[r2SCAN] tetragonal GeO2, V_Ge–Sb_Ge pair, charge -3, atom: Sb with 6 O at 1.86 to 2.05 Å, part of the defect: QTAIM atomic charge of Sb in the ground state = 3.12 e
[r2SCAN] additional antimony atom in the amorphous Hf41Si11N48 matrix, initially placed in the largest voids and relaxed, averaged over sites (remark: a learned potential made the glass): net Bader charge on Sb at the saddle point of the lowest-barrier jump = -0.81 e, Sb Bader volume in the transition state for the lowest-barrier migration hop = 32.3 Å3, magnetic moment of Sb at the saddle point of the lowest-barrier hop = 0 μ_B, closest-atom distance from Sb at the transition state of the lowest-barrier diffusion hop = 2.51 angstrom
[r2SCAN] additional antimony atom in the amorphous Si3N4 matrix, net charge 0, mean of the cells (remark: a learned potential made the glass; charge or spin leaves the guest in some cells; the guest binds to a flaw of the glass in some cells): Bader atomic charge of Sb at the migration starting point = 0.71 e
[r2SCAN] additional antimony atom in the amorphous Cu50Ta50 matrix, initially placed in the largest voids and relaxed, averaged over sites (remark: a learned potential made the glass): net Bader charge on Sb at the saddle point of the lowest-barrier jump = -0.41 e, Sb Bader volume in the transition state for the lowest-barrier migration hop = 20.0 Å3, magnetic moment of Sb at the saddle point of the lowest-barrier hop = 0 μ_B, closest-atom distance from Sb at the transition state of the lowest-barrier diffusion hop = 2.44 angstrom
[r2SCAN] Sb on Ta's site in amorphous Ru37Ta37N26, mean over sites (remark: a learned potential made the glass): Bader partial charge of antimony = 0.08 e, Bader volume of Sb = 21.4 Å3, magnetic moment per Sb atom = 0 μ_B, distance from Sb to its nearest neighbor = 2.51 angstrom